DFT results

According to LDA, TaOTe (space group Cmmm) (remark: doubtful: it includes the strain energy of another functional's geometry) has a formation energy of -1.4 eV atom⁻¹.

At the PBEsol level, MnCoPtNi (space group Pmmm) (+3% biaxial strain in the (001) plane) shows an average Fermi velocity of 2.694 10⁵ m/s and a maximum local spin moment of 3.104 Bohr magnetons.